Compound & Case & Functional & Remark & Result \\
\hline
bare Mo(110) & reaction MoO2Cl2 → MoO2Cl* + Cl* at a full inhibitor layer of CF3COOH (bound by CF3COOH → C2OF3* + O* + ½ H2; 3.9 per nm²), less one molecule per cell,, 1.54 nm² cell, gas at 10 Pa & transition-state theory on optB88-vdW//r2SCAN+rVV10 & not checked against measurements; no saddle was found; the product can fall back, so it assumes a further step that takes 1 s; the products lie above the transition state; with estimated vibrations & log10 of the net rate per site in s⁻¹, ignoring competing reactions (250 °C) -4.6; log10 of the net rate per site in s⁻¹, ignoring competing reactions (400 °C) -4.0; log10 of the net rate per site in s⁻¹, ignoring competing reactions (550 °C) -5.6 \\
single O atom inserted into amorphous Ta$_{4}$N & in one cell, at the most stable site, with nearby atoms Ta 2.10, Ta 2.11, Ta 2.15, Ta 2.25, Ta 2.60 Å away, without zero-point energy & PBEsol on rescaled r2SCAN geometries & not checked against measurements; a learned potential made the glass & solution energy at the most stable site (per atom, from triplet O2 gas) -4.11 eV \\